crystal	space group	theory	m$_{e}$* along a [m0]	effective mass of electrons along the crystallographic c axis [m0]	electron effective mass m$_{e}$* along the b direction [m0]
Cs$_{2}$CaZnAs$_{2}$	Ibam	r2SCAN+rVV10	0.38	0.48	0.96